Simulation summary

Task: estimate the PBEsol ΔSCF on r2SCAN+rVV10 geometries result for a surface Rh atom (bonded to 9 Rh, and to Al of the adsorbate; level with the adsorbate-free surface's top heavy atom; one of 2 alike) beside the adsorbed product of the step AlCl3 → AlCl2* + Cl* on adsorbate-free Rh(111) (surface coverage 1.01 nm⁻²) (remark: its lab check passed, but had no case like this; the product may have lower forms).
Answer: Rh 3d5/2 binding energy (referenced to the Fermi level, calibrated to one measured line) 306.82 eV and Rh 3d5/2 chemical shift referenced to the substrate's own Rh 3d5/2 line -0.40 eV